First-principles data

Within transition-state theory on rev-vdW-DF2//r2SCAN+rVV10, the reaction Mo(PhEt)2 → C16H19Mo* + H* (by C-H scission, on the surface's metal atoms; Mo(PhEt)2 = bis(ethylbenzene)molybdenum) at a full inhibitor layer of aniline (bound by aniline → C6H6N* + ½ H2; 4.5 per nm²), less one molecule per cell, on bare TiN(100) (1.78 nm² cell, gas at 10 Pa) (remark: not checked against measurements; a structure isn't fully relaxed; other bonds change too; with estimated vibrations) is found to have a log10 of the reaction probability per impingement at T = 250 °C of -14.9. Within transition-state theory on rev-vdW-DF2//r2SCAN+rVV10, the reaction MoOCl4 → MoOCl3* + Cl* on bare Mo(110) (1.12 nm² cell, gas at 10 Pa) (remark: this method missed its lab check on sticking probabilities; a lower, reacted state exists; an upper limit; no saddle was found) is found to have a log10 of the reaction probability per impingement at T = 250 °C of 0.0.